DFT results

Within r²SCAN, Ag2Pd [C2/m] is found to have a ρλ along the worst axis of 12.5 ×10⁻¹⁶ Ω m². Sr8IrAu2 [C2/m] was studied in r2SCAN+rVV10, where its ρλ along the worst axis equals 45.0 ×10⁻¹⁶ Ω m². LaPd9Y2 [R-3m] was studied in r²SCAN, where its ρλ along the worst axis equals 26.8 ×10⁻¹⁶ Ω m². Cu2GaPd6 [Fmmm] was studied in r²SCAN, where its ρλ along the worst axis equals 11.7 ×10⁻¹⁶ Ω m². Cu9Ge4Sr [I4/mcm] was studied in r²SCAN, where its ρλ along the worst axis equals 35.6 ×10⁻¹⁶ Ω m². Within r2SCAN+rVV10, ordered Sr0.5Ca0.5YSe2 [P2/m] is found to have a ρλ along the worst axis of 27.2 ×10⁻¹⁶ Ω m². Within r2SCAN+rVV10, CaPtSr3 [C2/c] is found to have a ρλ along the worst axis of 46.0 ×10⁻¹⁶ Ω m². C4Nb4Ta [I4/m] was studied in r²SCAN, where its ρλ along the worst axis equals 16.9 ×10⁻¹⁶ Ω m². AgGa4Pd3Sr2 [P-4m2] was studied in r²SCAN, where its ρλ along the worst axis equals 22.9 ×10⁻¹⁶ Ω m². Within r²SCAN, Mg3Pd2Sn2 [C2/m] is found to have a ρλ along the worst axis of 20.4 ×10⁻¹⁶ Ω m². Bi2Te [P-3m1] was studied in r2SCAN+rVV10, where its ρλ along the worst axis equals 971 ×10⁻¹⁶ Ω m². CCoLa2Zn [P4/mmm] was studied in r²SCAN, where its ρλ along the worst axis equals 25.3 ×10⁻¹⁶ Ω m².